Simulation summary

r2SCAN+U gives Sr2CoPdO6 (P-1) a VB1–VB2 splitting in the spin channel of the VBM of 0.01 eV.
r2SCAN+U predicts that SrCaCoF6 (P-31c) has a VB1–VB2 splitting in the spin channel of the VBM of 0.00 eV and an energy spacing ΔE between the α- and β-spin valence-band tops of 0.89 eV.
r2SCAN+rVV10 gives RbNp2Cl6 (P-1) a VB1–VB2 splitting in the spin channel of the VBM of 0.33 eV.
r2SCAN+rVV10 gives Rb3La2PuSe6 (C2/m) a VB1–VB2 splitting in the spin channel of the VBM of 0.10 eV and an energy spacing ΔE between the α- and β-spin valence-band tops of 1.06 eV.
DFT-r2SCAN gives SrLaCuSbO6 (Pc) a VB1–VB2 splitting in the spin channel of the VBM of 0.03 eV.
DFT-r2SCAN predicts that Sr2RhO3 (Immm) has a VB1–VB2 splitting in the spin channel of the VBM of 0.02 eV.
r2SCAN+U gives BaCo2(PO4)2 (P21/c) a VB1–VB2 splitting in the spin channel of the VBM of 0.00 eV.
DFT-r2SCAN predicts that CsRu(PO4)2 (P-3) has a VB1–VB2 splitting in the spin channel of the VBM of 0.24 eV.
r2SCAN+U+rVV10 predicts that CoSb2S2O4F12 (P-1) has a VB1–VB2 splitting in the spin channel of the VBM of 0.07 eV and an energy spacing ΔE between the α- and β-spin valence-band tops of 0.07 eV.
DFT-r2SCAN gives Tl3AgMg2F9 (C2/m) a VB1–VB2 splitting in the spin channel of the VBM of 0.11 eV.
DFT-r2SCAN predicts that LiCaGdSe3 (C2/m) has a VB1–VB2 splitting in the spin channel of the VBM of 0.16 eV.
r2SCAN+U gives KNaMnO2 (Cccm) a VB1–VB2 splitting in the spin channel of the VBM of 0.00 eV.
r2SCAN+U gives Ba2GdUO6 (Fm-3m) a VB1–VB2 splitting in the spin channel of the VBM of 1.15 eV and an energy spacing ΔE between the α- and β-spin valence-band tops of 1.42 eV.
r2SCAN+U+rVV10 gives Rb2HgMnBr6 (C2/m) a VB1–VB2 splitting in the spin channel of the VBM of 0.47 eV.
r2SCAN+U predicts that YCo2CmO6 (Pmc21) has a VB1–VB2 splitting in the spin channel of the VBM of 0.08 eV.
DFT-r2SCAN gives KIrTeO6 (Imma) a VB1–VB2 splitting in the spin channel of the VBM of 0.06 eV.